## HfZrO4 (space group Pc), Al on Hf's site next to C on O's site, polar orthorhombic phase, Hf and Zr in alternate (001) planes, charge +3, on the O site with 2 Hf at 2.04 to 2.13 Å and 1 Zr at 2.17 Å
DFT-r2SCAN results
remark: such values missed their lab check
initial-state chemical shift of the oxygen 1s binding energy for one atom 1.9 Å from the centre of the defect, referenced to the perfect lattice: 2.76 eV
initial-state chemical shift of the oxygen 1s binding energy for one atom 2.0 Å from the centre of the defect, referenced to the perfect lattice: 2.23 eV
initial-state chemical shift of the oxygen 1s binding energy for one atom 2.3 Å from the centre of the defect, referenced to the perfect lattice: 0.38 eV
initial-state chemical shift of the oxygen 1s binding energy for one atom 2.4 Å from the centre of the defect, referenced to the perfect lattice: 0.23 eV
initial-state chemical shift of the oxygen 1s binding energy for one atom 2.5 Å from the centre of the defect, referenced to the perfect lattice: 0.33 eV
initial-state chemical shift of the oxygen 1s binding energy for one atom 2.6 Å from the centre of the defect, referenced to the perfect lattice: 0.50 eV